* NbSiC2 (space group P3m1, No. 156): LDA density of states within about 0.4 eV of the Fermi level 0.299 states/eV per atom